| crystal | system | functional | remark | result |
|---|---|---|---|---|
| bare TiN(100) slab | reaction [C4H7O]* + Ru(chd)(CO)3 → [C4H7O]Ru(chd)(CO)2* + CO (Ru(chd)(CO)3 = tricarbonyl(1,3-cyclohexadiene)ruthenium) at a full inhibitor layer of butanal (bound by butanal → C4H7O* + ½ H2; 5.6 per nm²), less one molecule per cell,, 1.78 nm² cell, gas at 10 Pa | transition-state theory on rev-vdW-DF2//r2SCAN+rVV10 | not checked against measurements; its electronic state is in doubt; with estimated vibrations | log10 of the forward rate constant from the adsorbed state (s⁻¹) at 250 °C -14.4 |
| amorphous Si3N4 with 4.3 NH2 and 4.3 NH per nm² | reaction N-H* + WOCl4 → N-WCl4(OH)*, 1.16 nm² cell, gas at 10 Pa | transition-state theory on ωB97M-V//r2SCAN+rVV10 | r2SCAN+rVV10 missed its lab check on sticking probabilities; includes a surface proton's move; its edge-sharing tetrahedra may be unusually reactive; one patch of a glass that a learned potential made; other bonds change too; the slab has a lower form | log10 of the forward rate constant from the adsorbed state (s⁻¹) at 250 °C -0.8 |
| bare Mo(110) slab | reaction [O]* + MoCl5 → Cl* + [O]MoCl4* at a full inhibitor layer of pivalic acid (bound by tBuCOOH → C5H9O* + O* + ½ H2; 2.6 per nm²), 1.54 nm² cell, gas at 10 Pa | transition-state theory on optB88-vdW//r2SCAN+rVV10 | not checked against measurements; from a constrained structure, not a true saddle; the adsorbed precursor is ionized, so this holds only at about one per cell; the rate leaves out the wait in a deeper state, so may be far too fast; the top may be a constrained point on the way into the layer; with estimated vibrations | log10 of the forward rate constant from the adsorbed state (s⁻¹) at 400 °C 9.0 |
| a-SiO2 slab with 4.1 surface OH per nm² | reaction O-[C2H6ClSi]* + MoCl5 → O-MoCl4* + [C2H6ClSi]Cl at a full inhibitor layer of dichlorodimethylsilane (bound by SiMe2Cl2 + H* → SiC2H6Cl* + HCl; 2.8 per nm²), less one molecule per cell,, 1.45 nm² cell, gas at 10 Pa | transition-state theory on rev-vdW-DF2//r2SCAN+rVV10 | not checked against measurements; from a constrained structure, not a true saddle; one patch of a glass that a learned potential made; the slab has a lower form; the true top may be higher; with estimated vibrations | log10 of the forward rate constant from the adsorbed state (s⁻¹) at 400 °C 2.9 |